{"compound": "a-SiO2 (4.1 OH/nm²)", "system": "reaction O-H* + Hf(NMe2)4 → O-Hf(NMe2)3* + HNMe2 (Hf(NMe2)4 = tetrakis(dimethylamido)hafnium) at a full inhibitor layer of butyltrihydroxysilane (bound by Si(nBu)(OH)3 + H* → SiC4H11O2* + H2O; 2.8 per nm²), less one molecule per cell,, slab cell with a surface area of 1.45 nm²", "method": "optB88-vdW//r2SCAN+rVV10", "remark": "not checked against measurements; from a constrained structure, not a true saddle; one patch of a glass that a learned potential made; the slab has a lower form", "apparent activation energy relative to the separated reactants [eV]": -1.80}
{"compound": "Al3Sc", "space_group": "Pm-3m", "system": "free-standing 0.71 nm thick (111) film, 3 atomic layers, 300 K, current along [1-21]", "method": "PBEsol on rescaled r2SCAN geometries", "remark": "not checked against measurements", "width-normalized ballistic conductance at ΔE_F = -0.2 eV [G₀/nm]": 4.77, "width-normalized ballistic conductance at ΔE_F = -0.1 eV [G₀/nm]": 2.66, "width-normalized ballistic conductance at ΔE_F = +0.1 eV [G₀/nm]": 4.52, "width-normalized ballistic conductance at ΔE_F = +0.2 eV [G₀/nm]": 5.14}
{"compound": "amorphous WO3 with 4.1 OH per nm² (a model of tungsten's native oxide), carrying the product of Mo(CO)6 → Mo(CO)5* + CO", "system": "reaction Mo(CO)5* + H2 → Mo(CO)4(H2)* + CO, slab cell with a surface area of 1.46 nm²", "method": "optB88-vdW//r2SCAN+rVV10", "remark": "not checked against measurements; one patch of a glass that a learned potential made; the precursor's own reaction is doubtful; the reference surface relaxed to a lower form", "ΔE_rxn (separated reactants → adsorbed products) [eV]": 0.74, "reaction energy between isolated reactants and isolated products [eV]": 1.04, "ΔE_des (gaseous product) [eV]": 0.30}
{"compound": "the gas-phase ligand exchange Si(CH3)3(N(CH3)2) + Si2H6 → SiH(CH3)2(N(CH3)2) + CH3SiH2SiH3", "method": "r2SCAN-D4//ωB97X-D3(BJ)", "remark": "not checked against measurements", "singlet TS enthalpy relative to isolated reactants (T = 298 K) [kJ mol⁻¹]": 262.2}
{"compound": "gas-phase dissociative electron attachment e⁻ + InCpMe → InMe + Cp⁻", "method": "r2SCAN-D4//ωB97X-D3(BJ)", "remark": "not checked against measurements", "thermodynamic energy threshold E_thr at 0 K [eV]": -0.41}
{"compound": "surface-hydroxylated α-Al2O3(0001) with bridge-bonded OH at an areal density of 15.3 nm⁻²", "system": "band of the O-H stretch of hydrogen-bonded OH bonded to two Al and Hf (2 modes per cell) at the reacting site after the step O-H* + Hf(MeCp)2Me(OMe) → O-Hf(MeCp)2(OMe)* + CH4, A_cell = 1.4 nm²", "method": "PBEsol", "remark": "not checked against measurements; the product may have lower forms; rough, from few k-points", "I_IR per cell (in-plane, x + y) [km/mol]": 2400}
{"compound": "amorphous In2O3", "system": "O atom (bonded to 3 In at 2.03 to 2.10 Å), defect-free, quenched sample 2", "method": "r2SCAN", "remark": "such values missed their lab check; a learned potential made the glass", "NQCC C_Q for ¹⁷O [MHz]": 6.00, "EFG asymmetry parameter η": 0.27}
{"compound": "amorphous InGaZnO4 of low density (5.53 g/cm³)", "system": "In atom (bonded to 5 O; 3.63 Å from the defect) at interstitial H (charge +1; as a hydroxyl; nearest metals Zn at 2.5 Å, Ga at 2.5 Å, Zn at 2.5 Å, Ga at 2.7 Å and Zn at 3.0 Å)", "method": "r2SCAN", "remark": "not checked against measurements; a learned potential made the glass; without the cell's charged background, about 0.2 eV higher per unit of positive charge; with the core hole its sign may differ", "In 1s binding energy shift in the initial-state approximation, relative to the In mean in the pristine film [eV]": 0.50, "initial-state contribution to the In 1s binding energy shift, referenced to the same atom with no defect present [eV]": 0.11}
{"compound": "ruthenium aluminide", "space_group": "Pm-3m, cubic", "system": "self-supporting film (orientation (100), thickness 0.75 nm), 5 atomic planes, Al termination on each side, ordered H adsorption on the top surface at 5.6 atoms nm⁻², [010] transport at 300 K", "method": "r2SCAN", "remark": "not checked against measurements", "ballistic conductance per unit width [G₀/nm]": 4.84, "Sharvin conductance per unit area [×10¹⁵ S/m²]": 0.503, "ballistic conductance per unit area relative to bulk": 0.397, "conductivity ratio σ/σ_bulk assuming equal, constant relaxation times": 0.376, "ballistic conductance normalized to the clean-film value in the same crystallographic direction": 1.01}
{"compound": "the reaction HF* → F* + H* on Mo(110) precovered with 11.6 C per nm²", "system": "1.12 nm² cell", "method": "rev-vdW-DF2", "remark": "this method missed its lab check on clean surfaces' barriers; the surface itself rearranges; the layer rearranges into a lower form than its reference; the layer has a lower arrangement that the search missed; counts from the reactant's rearranged layer; the search may have missed a lower arrangement of the layer; may include a further rebuilding of the surface", "reverse barrier referenced to the products adsorbed separately [eV]": 2.20}
{"compound": "hydrogenated amorphous silicon carbonitride (a-SiCN:H, 39 at.% H, Si36N22C28H54 cell)", "system": "reaction Si-C + HCl → Si-Cl + H-C of one molecule with one Si-C bond, one representative bond, r = 1.85 Å, attacked atom Si (neighbors H ×1, N ×1, C ×2), leaving atom C (neighbors H ×1, Si ×3, angles to the bond 106°/110°/116°)", "method": "r2SCAN+rVV10", "remark": "the glass is a bond-switching model", "ZPE correction to the energy of the reactant complex (relative to the isolated molecule and pristine glass) [eV]": 0.05, "ZPVE contribution to the reaction energy ΔE_r (w.r.t. the gas-phase reactant and guest-free glass) [eV]": 0.16}
{"compound": "quartz-type germania", "system": "interstitial H, growth conditions chosen to minimise the dopant's formation energy, H chemical potential -0.71 eV referenced to the element", "method": "r2SCAN with HSE06 band edges", "remark": "not checked against measurements", "formation energy in the +1 charge state with the Fermi level at the valence band maximum [eV]": -2.61, "formation energy in the -1 charge state with the Fermi level at the valence band maximum [eV]": 7.19, "defect formation energy with E_F halfway between the VBM and CBM [eV]": 0.13}
{"compound": "C54 titanium disilicide", "system": "Ge replacing Si", "method": "r2SCAN", "remark": "not checked against measurements", "algebraically smallest eigenvalue of P_ij, the elastic dipole tensor (positive if the crystal expands) [eV]": 2.4, "intermediate principal elastic dipole component (sign convention: positive = expansive) [eV]": 2.4, "maximum eigenvalue of the elastic dipole tensor P_ij (positive = expansive) [eV]": 2.7}
{"compound": "gaseous SnHF", "system": "name: fluorohydridotin", "method": "B2GP-PLYP-D3(BJ)//ωB97X-D3(BJ)", "remark": "not checked against measurements", "first vertical ionization energy [eV]": 9.51, "adiabatic ionization energy [eV]": 9.36, "vertical first electron affinity [eV]": 1.00, "EA_adiab [eV]": 1.10, "VDE of the anion [eV]": 1.15}
{"compound": "reaction Rh(CH2CHCHCH2)Cp(g) + 1/2 CH3OH(g) → Rh(s) + CH2CHCHCH2(g) + 1/2 HCHO(g) + 5/2 C2H2(g) + 1/2 H2(g)", "method": "optB88-vdW//rev-vdW-DF2", "remark": "this method missed its lab check, putting depositions too far uphill", "ΔE_elec of reaction [eV]": 5.43, "Gibbs free energy of reaction at 200 °C and 1 bar partial pressure of each gas [eV]": 2.66, "Gibbs free energy of reaction at 300 °C and 1 bar partial pressure of each gas [eV]": 2.15, "Gibbs free energy of reaction at 400 °C and 1 bar partial pressure of each gas [eV]": 1.65}
{"compound": "bare AlN(10-10)", "system": "Al atom (in CH3AlCl; bonded to C and Cl, and to 2 N and Al of the surface) of reacted AlMe2Cl (split into CH3AlCl (on Al and N) and CH3 (on Al)), coverage 1.08 per nm²", "method": "PBEsol ΔSCF on r2SCAN+rVV10 geometries", "remark": "not checked against measurements; other products may be lower", "Al 2p3/2 binding energy shift relative to Al bonded to 2 C and Cl in gas-phase AlMe2Cl [eV]": -1.61}
{"compound": "gas-phase EI fragmentation pathway HfOI2 + e⁻ → HfOI + I⁺ + 2e⁻", "method": "PBE0-D3(BJ)//ωB97X-D3(BJ)", "remark": "not checked against measurements; includes a large, rough spin-orbit shift", "thermodynamic energy threshold E_thr at 0 K [eV]": 13.92}
{"compound": "reaction Ni(CH2CCH2)* → Ni* + CH2CCH2* on Ni-terminated δ-Ni2Si(100) (axes b < a < c)", "method": "rev-vdW-DF2", "length of the breaking Ni-C bond in the transition state [Å]": 2.54, "TS imaginary mode frequency with a frozen slab (absolute value) [cm^-1]": 89, "net charge on the adsorbate at the saddle point (Bader partitioning) [e]": -0.43, "ΔZPE‡ (forward) [eV]": -0.03}
{"compound": "TiO2 in its rutile form", "system": "(111) film with in-plane lattice parameters fixed to those of IrO2, C2/m symmetry, ideal rutile axes ordered a ≤ b", "method": "r2SCAN+rVV10", "remark": "not checked against measurements; its symmetry isn't settled", "lattice constant a [Å]": 4.549, "lattice constant b [Å]": 4.549, "cell parameter along the c axis [Å]": 2.986, "formula unit volume V_fu [Å^3]": 30.88, "largest deviation of α, β or γ from 90° [degrees]": 1.9}
{"compound": "Al0.67Sc0.33N in the flat-layer P6_3/mmc-type hexagonal structure (planarity imposed), 8.33% of cation sites occupied by Y", "system": "in-plane lattice fixed to that of wurtzite (0001) at 0% biaxial strain, one Al28Sc16Y4N48 special quasirandom structure", "method": "r2SCAN+rVV10", "average volume per cation [Å^3]": 21.90, "c/a ratio": 1.374, "σ_in-plane, mean (+ tensile, − compressive) [GPa]": -22.3}
{"compound": "rhombohedral yttrium oxyfluoride", "system": "interstitial N", "method": "DD-RSH-CAM", "remark": "a lower state may be missing; a further charge may be stable; the carriers may be the host's own; a charge may not be stable; this method missed its lab check", "maximum stable charge state [e]": 3}
{"compound": "a-InGaZnO (In:Ga:Zn = 10:1:1)", "system": "In atom (bonded to 6 O; 2.50 Å from the defect) at an O vacancy holding two H (charge +2; as one H on metal and a hydroxyl; the missing O was bonded to 4 In; nearest metals In at 2.1 Å, In at 2.2 Å, In at 2.3 Å, In at 2.3 Å and In at 3.4 Å)", "method": "r2SCAN", "remark": "not checked against measurements; a learned potential made the glass; without the cell's charged background, about 0.2 eV higher per unit of positive charge; with the core hole its sign may differ", "In 1s binding energy shift in the initial-state approximation, relative to the In mean in the pristine film [eV]": 0.03, "initial-state contribution to the In 1s binding energy shift, referenced to the same atom with no defect present [eV]": 0.27}
{"compound": "vacant O site with 2 N occupying 2 adjacent O sites, near the amorphous SiO2/amorphous InGaZnO4 interface", "system": "within non-crystalline InGaZnO4, 1.2 Å from interface no. 2", "method": "HSE06", "remark": "one site in one model; includes a wider rearrangement of the stack; a lower structure may be missing; not checked against measurements", "passivation energy relative to N2 and O2 molecular reservoirs (negative = exothermic), E_F at midgap of amorphous InGaZnO4 [eV]": 7.63}
{"compound": "clean Si(100)-p(2×2) with buckled dimers", "system": "O atom (bonded to 2 Si of the surface) of reacted N2O (split into N2 (with no bond to the surface) and O (on Si)), at a coverage of 0.85/nm²", "method": "r2SCAN on r2SCAN+rVV10 geometries", "remark": "other products may be lower", "initial-state Bader charge of O (no core hole) [e]": -1.63, "net Bader charge of the core-ionized oxygen atom, core-hole charge included [e]": -0.98, "adsorbate Bader electron gain in the core-hole state (overstates charge transfer)": 0.33}